DFT results

Within r²SCAN with semicore states, a Zn atom (bonded to 4 O at 1.91 to 2.03 Å) in InGaZnO4 quenched into the amorphous state at 3 K ps⁻¹ (undefected host, quenched structure no. 4) (remark: such values missed their lab check; a learned potential made the glass) is found to have a C_Q(⁶⁷Zn) of -23.5 MHz. Within HSE06 on r²SCAN geometries, a Zn atom (bonded to 4 O; 3.82 Å from the defect) at interstitial H (charge -1; as a hydroxyl; nearest metals Ga at 2.4 Å, Ga at 2.5 Å, Zn at 2.6 Å, Zn at 2.7 Å and In at 2.8 Å) in amorphous 1:3:2 indium-gallium-zinc oxide (remark: such values missed their lab check; a learned potential made the glass; metals trap two of the electrons, and in HSE06 such forms are almost never as stable as charge +1) is found to have a C_Q(⁶⁷Zn) of 27.1 MHz.